Formula, Space group, System, Method, Result
Ba2HFI2, #115, "ε = +1.6% along [110], all other strain components zero", PBEsol, E_strained − E_unstrained 1.402 meV per atom; stress along the uniaxial loading direction (positive for tension) 0.995 GPa
YScIn2N4, #119, ε_biax = +1.5% in the (001) plane, SevenNet-l3i5 (machine-learned potential), "E_strained − E_unstrained 4.462 meV per atom; average in-plane normal stress (+ tensile, − compressive) 3.539 GPa"
Pb4SnS4Se, #166, ε_biax = +2% in the (0001) plane, r²SCAN, "E_strained − E_unstrained 5.305 meV per atom; average in-plane normal stress (+ tensile, − compressive) 1.563 GPa"
Ca3SeC3, #187, -1.5% axial strain in the [0001] direction, SevenNet-l3i5 (machine-learned potential), E_strained − E_unstrained 1.417 meV per atom; stress along the uniaxial loading direction (positive for tension) -1.573 GPa
MgBe2SeS2, #9, "ε = +2.4% along [001], all other strain components zero", r²SCAN, E_strained − E_unstrained 4.123 meV per atom; stress along the uniaxial loading direction (positive for tension) 3.018 GPa
trigonal silver dicyanamide (AgC2N3), -, +1% axial strain in the [1-100] direction, r²SCAN, E_strained − E_unstrained 0.039 meV per atom; stress along the uniaxial loading direction (positive for tension) 0.085 GPa
GaAl6BN8, #115, "+2% biaxial strain in (001), no Poisson relaxation", r²SCAN, "E_strained − E_unstrained 11.45 meV per atom; average in-plane normal stress (+ tensile, − compressive) 9.287 GPa"
NbMnRuIr, F-43m, -0.5% biaxial strain in the (111) plane, PET-OMat-S (machine-learned potential), "E_strained − E_unstrained 1.045 meV per atom; average in-plane normal stress (+ tensile, − compressive) -2.227 GPa"
hcp Ti, -, "+2.4% biaxial strain in (10-10), no Poisson relaxation", EAM (force field), "E_strained − E_unstrained 15.22 meV per atom; average in-plane normal stress (+ tensile, − compressive) 5.412 GPa"
ordered Ga0.5Al0.5Sb, #156, -1% axial strain in the [0001] direction, r²SCAN, E_strained − E_unstrained 1.029 meV per atom; stress along the uniaxial loading direction (positive for tension) -1.113 GPa
ordered In0.5Al0.5Sb0.25As0.75, #115, -0.75% axial strain in the [001] direction, LDA, E_strained − E_unstrained 0.248 meV per atom; stress along the uniaxial loading direction (positive for tension) -0.400 GPa
kesterite-type Cu2ZnGeTe4, -, +1% axial strain in the [100] direction, SevenNet-l3i5 (machine-learned potential), E_strained − E_unstrained 0.268 meV per atom; stress along the uniaxial loading direction (positive for tension) 0.310 GPa